Relaxed structures from a DFT study of Pt on Ge's site in Ge (Fd-3m); at the measured lattice

They can include metastable forms, forms that only their symmetry keeps from distorting, and reference structures, such as a clean host or a free molecule. Many lattices were held, and may come from another functional. Learned potentials proposed many of the starting structures, and made any amorphous part.

A supercell with the defect (215 Ge and 1 Pt atoms, charge -1, net moment 1 μB), relaxed in HSE06:
216
Lattice="-16.9712 0.0001 0 -0.0001 16.9732 0 0 0 -16.9735" pbc="T T T"
Ge -16.222 12.059 -16.487
Ge -16.267 0.709 -16.268
Ge -10.601 0.714 -16.263
Ge -4.95 0.708 -16.263
Ge -13.443 3.538 -16.264
Ge -7.797 3.518 -16.26
Ge -2.125 3.537 -16.261
Ge -5.012 6.303 -16.254
Ge -16.272 6.37 -16.26
Ge -10.605 6.364 -16.262
Ge -2.193 9.123 -16.349
Ge -13.431 9.187 -16.266
Ge -7.777 9.19 -16.26
Ge -10.605 12.02 -16.268
Ge -4.945 12.016 -16.261
Ge -7.777 14.845 -16.264
Ge -13.386 14.901 -16.264
Ge -2.128 14.856 -16.267
Ge -12.028 2.122 -14.852
Ge -14.858 4.952 -14.852
Ge -0.766 7.774 -14.882
Ge -3.541 10.55 -14.882
Ge -14.896 10.631 -14.939
Ge -12.017 13.441 -14.855
Ge -6.363 13.429 -14.851
Ge -0.685 13.388 -14.943
Ge -14.846 16.271 -14.856
Ge -9.193 16.26 -14.852
Ge -6.367 2.117 -14.847
Ge -0.707 2.124 -14.849
Ge -9.197 4.947 -14.847
Ge -3.542 4.945 -14.846
Ge -12.016 7.782 -14.848
Ge -6.37 7.773 -14.845
Ge -9.191 10.609 -14.849
Ge -3.533 16.271 -14.848
Ge -16.294 9.2 -13.499
Ge -13.46 12.017 -13.469
Ge -2.115 11.993 -13.499
Ge -16.27 14.825 -13.471
Ge -13.44 0.709 -13.431
Ge -7.779 0.699 -13.435
Ge -2.122 0.709 -13.429
Ge -16.268 3.536 -13.43
Ge -10.616 3.535 -13.435
Ge -4.953 3.53 -13.431
Ge -13.443 6.368 -13.441
Ge -7.784 6.362 -13.43
Ge -2.124 6.355 -13.432
Ge -10.605 9.193 -13.429
Ge -4.96 9.191 -13.432
Ge -7.779 12.019 -13.43
Ge -10.605 14.847 -13.431
Ge -4.947 14.845 -13.441
Ge -14.869 7.797 -12.056
Ge -3.518 13.418 -12.056
Ge -14.854 2.123 -12.016
Ge -9.195 2.12 -12.027
Ge -3.536 2.121 -12.014
Ge -0.713 4.947 -12.017
Ge -12.029 4.955 -12.023
Ge -6.364 4.951 -12.015
Ge -9.194 7.779 -12.014
Ge -3.54 7.774 -12.026
Ge -12.033 10.609 -12.036
Ge -6.368 10.602 -12.017
Ge -0.708 10.607 -12.044
Ge -14.854 13.434 -12.034
Ge -9.192 13.433 -12.016
Ge -12.023 16.265 -12.024
Ge -6.36 16.259 -12.023
Ge -0.706 16.253 -12.037
Ge -16.265 0.699 -10.609
Ge -10.609 0.706 -10.609
Ge -4.95 0.7 -10.605
Ge -13.44 3.54 -10.605
Ge -7.783 3.532 -10.606
Ge -2.122 3.534 -10.599
Ge -16.269 6.373 -10.617
Ge -10.614 6.365 -10.604
Ge -4.949 6.366 -10.6
Ge -13.447 9.195 -10.618
Ge -7.781 9.193 -10.599
Ge -2.122 9.194 -10.618
Ge -16.268 12.019 -10.616
Ge -10.615 12.021 -10.608
Ge -4.942 12.017 -10.617
Ge -13.44 14.848 -10.614
Ge -7.775 14.847 -10.604
Ge -2.12 14.84 -10.618
Ge -12.022 2.125 -9.197
Ge -6.363 2.119 -9.193
Ge -0.712 2.118 -9.189
Ge -14.852 4.96 -9.197
Ge -9.195 4.951 -9.193
Ge -3.535 4.953 -9.186
Ge -12.03 7.782 -9.197
Ge -6.362 7.781 -9.186
Ge -0.707 7.788 -9.195
Ge -14.857 10.609 -9.197
Ge -9.196 10.604 -9.189
Ge -3.527 10.608 -9.196
Ge -12.029 13.434 -9.196
Ge -6.355 13.435 -9.197
Ge -0.706 13.43 -9.197
Ge -14.853 16.258 -9.196
Ge -9.189 16.266 -9.197
Ge -3.533 16.257 -9.197
Ge -13.438 0.706 -7.786
Ge -7.778 0.704 -7.775
Ge -2.12 0.699 -7.781
Ge -16.265 3.545 -7.777
Ge -10.61 3.537 -7.775
Ge -4.952 3.536 -7.775
Ge -13.442 6.369 -7.777
Ge -7.779 6.363 -7.775
Ge -2.119 6.372 -7.773
Ge -16.267 9.196 -7.772
Ge -10.615 9.196 -7.781
Ge -4.943 9.196 -7.773
Ge -13.444 12.021 -7.776
Ge -7.77 12.022 -7.778
Ge -2.119 12.019 -7.772
Ge -16.266 14.844 -7.776
Ge -10.609 14.85 -7.787
Ge -4.946 14.845 -7.777
Ge -14.849 2.126 -6.373
Ge -9.19 2.125 -6.363
Ge -3.534 2.118 -6.372
Ge -12.024 4.957 -6.367
Ge -6.361 4.954 -6.359
Ge -0.707 4.967 -6.35
Ge -14.853 7.784 -6.356
Ge -9.197 7.781 -6.371
Ge -12.024 10.608 -6.366
Ge -6.349 10.608 -6.351
Ge -14.854 13.434 -6.357
Ge -9.189 13.438 -6.373
Ge -3.532 13.434 -6.356
Ge -12.02 16.268 -6.373
Ge -6.357 16.264 -6.368
Ge -0.708 16.264 -6.366
Ge -3.524 7.791 -6.346
Ge -0.705 10.61 -6.349
Ge -16.265 0.712 -4.958
Ge -10.608 0.707 -4.951
Ge -4.945 0.704 -4.952
Ge -13.44 3.541 -4.955
Ge -2.125 3.535 -4.955
Ge -10.61 6.371 -4.952
Ge -7.78 9.191 -4.956
Ge -10.603 12.022 -4.959
Ge -7.774 14.848 -4.956
Ge -13.433 14.855 -4.957
Ge -7.777 3.538 -4.945
Ge -16.274 6.396 -4.91
Ge -4.947 6.368 -4.943
Ge -13.437 9.201 -4.946
Ge -2.111 9.205 -4.912
Ge -16.264 12.023 -4.923
Ge -4.921 12.012 -4.912
Ge -2.114 14.85 -4.946
Ge -12.02 2.13 -3.54
Ge -6.357 2.121 -3.538
Ge -0.706 2.126 -3.542
Ge -14.851 4.956 -3.534
Ge -9.194 4.958 -3.538
Ge -3.528 4.951 -3.536
Ge -12.023 7.785 -3.538
Ge -6.365 7.787 -3.536
Ge -0.69 7.84 -3.453
Ge -14.853 10.596 -3.508
Ge -9.189 10.61 -3.542
Ge -3.478 10.625 -3.455
Ge -12.006 13.444 -3.549
Ge -6.36 13.436 -3.535
Ge -0.721 13.432 -3.507
Ge -14.843 16.28 -3.549
Ge -9.185 16.267 -3.541
Ge -3.531 16.265 -3.539
Ge -13.434 0.715 -2.124
Ge -7.781 0.713 -2.123
Ge -2.118 0.707 -2.122
Ge -16.27 3.54 -2.12
Ge -10.602 3.534 -2.123
Ge -4.951 3.536 -2.118
Ge -13.429 6.357 -2.123
Ge -7.779 6.363 -2.118
Ge -2.13 6.369 -2.113
Ge -10.607 9.197 -2.122
Ge -4.947 9.185 -2.114
Ge -13.418 12.036 -2.139
Ge -7.775 12.016 -2.12
Ge -16.252 14.867 -2.139
Ge -10.6 14.854 -2.124
Ge -4.958 14.858 -2.124
Ge -16.259 9.281 -1.985
Ge -2.038 12.024 -1.986
Ge -14.852 2.127 -0.711
Ge -9.198 2.117 -0.705
Ge -3.532 2.123 -0.707
Ge -12.015 4.946 -0.704
Ge -6.399 4.916 -0.707
Ge -0.71 4.957 -0.704
Ge -3.62 7.695 -0.688
Ge -14.837 7.767 -0.701
Ge -9.192 7.783 -0.707
Ge -12.023 10.614 -0.712
Ge -6.358 10.605 -0.704
Ge -9.188 13.435 -0.711
Ge -14.764 13.523 -0.738
Ge -3.548 13.45 -0.701
Ge -11.997 16.291 -0.717
Ge -6.369 16.273 -0.705
Ge -0.702 16.264 -0.712
Pt -0.747 10.568 -0.591

A supercell with the defect (215 Ge and 1 Pt atoms, charge -1, net moment 3 μB), relaxed in HSE06:
216
Lattice="-16.9712 0.0001 0 -0.0001 16.9732 0 0 0 -16.9735" pbc="T T T"
Ge -16.268 0.7 -16.266
Ge -10.604 0.71 -16.266
Ge -4.949 0.706 -16.265
Ge -13.438 3.535 -16.265
Ge -7.778 3.537 -16.268
Ge -2.12 3.542 -16.268
Ge -16.264 6.375 -16.266
Ge -10.608 6.366 -16.265
Ge -4.948 6.367 -16.273
Ge -13.446 9.194 -16.265
Ge -7.773 9.195 -16.268
Ge -2.073 9.243 -16.315
Ge -16.296 11.991 -16.282
Ge -10.614 12.019 -16.266
Ge -4.94 12.023 -16.266
Ge -7.779 14.849 -16.265
Ge -2.122 14.841 -16.266
Ge -13.433 14.854 -16.268
Ge -12.02 2.123 -14.852
Ge -6.361 2.125 -14.854
Ge -0.706 2.124 -14.855
Ge -14.853 4.956 -14.856
Ge -9.189 4.954 -14.854
Ge -3.533 4.959 -14.854
Ge -12.025 7.784 -14.856
Ge -6.356 7.782 -14.854
Ge -0.718 7.792 -14.864
Ge -14.851 10.62 -14.853
Ge -9.191 10.609 -14.855
Ge -3.523 10.598 -14.864
Ge -12.023 13.44 -14.85
Ge -6.36 13.434 -14.856
Ge -0.695 13.436 -14.853
Ge -14.847 16.264 -14.85
Ge -9.191 16.267 -14.852
Ge -3.531 16.263 -14.856
Ge -13.437 0.707 -13.436
Ge -7.777 0.708 -13.438
Ge -2.122 0.706 -13.438
Ge -16.266 3.538 -13.437
Ge -10.607 3.538 -13.438
Ge -4.946 3.54 -13.441
Ge -13.439 6.368 -13.439
Ge -7.774 6.368 -13.441
Ge -2.114 6.367 -13.439
Ge -16.264 9.194 -13.447
Ge -10.608 9.193 -13.438
Ge -4.947 9.201 -13.44
Ge -13.432 12.022 -13.429
Ge -7.777 12.021 -13.438
Ge -2.122 12.023 -13.447
Ge -4.948 14.848 -13.44
Ge -16.265 14.856 -13.43
Ge -10.607 14.85 -13.436
Ge -14.85 2.124 -12.024
Ge -9.191 2.123 -12.024
Ge -3.534 2.125 -12.026
Ge -12.022 4.954 -12.026
Ge -6.36 4.954 -12.027
Ge -0.709 4.951 -12.023
Ge -14.853 7.784 -12.027
Ge -9.189 7.781 -12.026
Ge -3.533 7.782 -12.031
Ge -12.015 10.608 -12.018
Ge -6.363 10.606 -12.024
Ge -0.706 10.61 -12.032
Ge -14.848 13.439 -12.021
Ge -9.191 13.436 -12.024
Ge -3.531 13.434 -12.027
Ge -12.022 16.265 -12.023
Ge -6.361 16.265 -12.026
Ge -0.707 16.272 -12.018
Ge -16.263 0.71 -10.601
Ge -10.608 0.706 -10.607
Ge -4.949 0.708 -10.61
Ge -13.436 3.537 -10.608
Ge -7.777 3.537 -10.61
Ge -2.12 3.537 -10.609
Ge -16.265 6.365 -10.61
Ge -10.606 6.366 -10.61
Ge -4.947 6.368 -10.613
Ge -13.438 9.193 -10.607
Ge -7.778 9.195 -10.609
Ge -2.12 9.196 -10.614
Ge -16.268 12.019 -10.609
Ge -10.604 12.024 -10.601
Ge -4.95 12.021 -10.61
Ge -2.123 14.849 -10.608
Ge -13.437 14.85 -10.603
Ge -7.778 14.851 -10.609
Ge -12.023 2.121 -9.193
Ge -6.362 2.123 -9.195
Ge -0.712 2.124 -9.197
Ge -14.851 4.952 -9.195
Ge -9.191 4.952 -9.195
Ge -3.534 4.954 -9.198
Ge -12.02 7.78 -9.195
Ge -6.361 7.781 -9.198
Ge -0.706 7.783 -9.195
Ge -14.852 10.608 -9.191
Ge -9.19 10.603 -9.197
Ge -3.532 10.609 -9.196
Ge -12.024 13.435 -9.189
Ge -6.363 13.437 -9.196
Ge -0.708 13.435 -9.192
Ge -14.852 16.263 -9.189
Ge -9.194 16.265 -9.193
Ge -3.535 16.267 -9.195
Ge -13.438 0.703 -7.775
Ge -7.78 0.706 -7.778
Ge -2.121 0.71 -7.782
Ge -16.263 3.529 -7.782
Ge -10.608 3.535 -7.778
Ge -4.949 3.538 -7.78
Ge -13.437 6.364 -7.779
Ge -7.777 6.366 -7.78
Ge -2.123 6.366 -7.779
Ge -16.267 9.193 -7.772
Ge -10.605 9.194 -7.782
Ge -4.949 9.193 -7.779
Ge -13.44 12.02 -7.773
Ge -7.786 12.023 -7.782
Ge -2.122 12.019 -7.772
Ge -16.267 14.848 -7.773
Ge -10.611 14.849 -7.775
Ge -4.951 14.85 -7.779
Ge -14.852 2.117 -6.362
Ge -9.193 2.121 -6.363
Ge -3.535 2.123 -6.366
Ge -0.707 4.946 -6.371
Ge -12.022 4.95 -6.364
Ge -6.361 4.954 -6.364
Ge -14.847 7.778 -6.362
Ge -9.192 7.78 -6.366
Ge -3.531 7.784 -6.362
Ge -12.018 10.604 -6.369
Ge -6.369 10.608 -6.371
Ge -0.707 10.609 -6.356
Ge -14.854 13.433 -6.358
Ge -9.198 13.435 -6.362
Ge -3.537 13.44 -6.363
Ge -12.025 16.262 -6.361
Ge -6.365 16.265 -6.364
Ge -0.712 16.27 -6.369
Ge -16.265 6.357 -4.954
Ge -13.434 9.197 -4.953
Ge -4.958 12.022 -4.954
Ge -2.119 14.854 -4.953
Ge -16.267 0.701 -4.947
Ge -10.611 0.703 -4.948
Ge -4.951 0.707 -4.949
Ge -13.437 3.531 -4.949
Ge -7.778 3.536 -4.95
Ge -2.123 3.535 -4.948
Ge -10.607 6.364 -4.949
Ge -4.948 6.367 -4.947
Ge -7.78 9.193 -4.948
Ge -2.122 9.193 -4.94
Ge -16.268 12.019 -4.935
Ge -10.614 12.02 -4.947
Ge -13.441 14.847 -4.946
Ge -7.784 14.85 -4.949
Ge -12.024 2.117 -3.533
Ge -6.363 2.124 -3.535
Ge -0.707 2.12 -3.534
Ge -14.848 4.949 -3.537
Ge -9.191 4.952 -3.535
Ge -3.531 4.955 -3.533
Ge -12.024 7.778 -3.539
Ge -6.36 7.784 -3.533
Ge -0.696 7.78 -3.535
Ge -14.86 10.588 -3.525
Ge -9.195 10.608 -3.534
Ge -3.535 10.62 -3.535
Ge -12.028 13.433 -3.532
Ge -6.366 13.439 -3.538
Ge -0.728 13.427 -3.526
Ge -14.854 16.259 -3.532
Ge -9.198 16.263 -3.533
Ge -3.537 16.263 -3.539
Ge -13.44 0.701 -2.119
Ge -7.786 0.71 -2.122
Ge -2.122 0.7 -2.119
Ge -16.268 3.537 -2.118
Ge -10.604 3.529 -2.122
Ge -4.95 3.538 -2.12
Ge -13.432 6.357 -2.121
Ge -7.777 6.365 -2.12
Ge -2.122 6.374 -2.122
Ge -16.297 9.21 -2.089
Ge -10.614 9.193 -2.118
Ge -4.94 9.193 -2.122
Ge -13.451 12.02 -2.118
Ge -7.778 12.019 -2.118
Ge -2.106 11.99 -2.09
Ge -16.268 14.836 -2.118
Ge -10.614 14.848 -2.119
Ge -4.958 14.855 -2.121
Ge -14.852 2.12 -0.707
Ge -9.19 2.124 -0.702
Ge -3.532 2.124 -0.708
Ge -12.015 4.946 -0.707
Ge -6.363 4.951 -0.705
Ge -0.706 4.96 -0.709
Ge -14.851 7.781 -0.719
Ge -9.191 7.783 -0.708
Ge -3.523 7.792 -0.697
Ge -12.03 10.609 -0.708
Ge -6.355 10.61 -0.709
Pt -0.693 10.623 -0.721
Ge -14.86 13.427 -0.686
Ge -9.195 13.435 -0.707
Ge -3.534 13.436 -0.719
Ge -12.017 16.27 -0.702
Ge -6.369 16.272 -0.707
Ge -0.707 16.258 -0.708
